Computed values

formula; space group; case; theory; remark; relative defect energy ΔE at a cubic (k) site 0.3 Å from the fault mid-plane towards the anion-polar face [eV]; site energy at 2.2 Å from the fault center toward the cation face (cubic stacking) [eV]; relative defect energy ΔE at a cubic (k) site 2.8 Å from the fault mid-plane towards the anion-polar face [eV]; site energy ΔE in a hexagonal (h) stacking environment, 4.7 Å from the centre of the planar defect towards the cation-terminated face [eV]; relative energy of the site in a hexagonally stacked layer 10.4 Å from the fault centre towards the anion-terminated face [eV]
SiC (silicon carbide); P6₃mc, No. 186; substitutional O on the C site at the (4,1) stacking fault on the (0001) plane, polytype: 4H, Zhdanov order: towards the Si face, charge: 0, reference: same defect at the cubic site in bulk; r2SCAN (VASP); "not checked against measurements; a lower structure may be missing"; -0.273; -0.042; -0.272; 0.117; 0.150